Simulation summary

Task: estimate the r2SCAN result for PtRh₂Ru (space group C2/m, #12).
Answer: formation energy per atom -0.01 eV per atom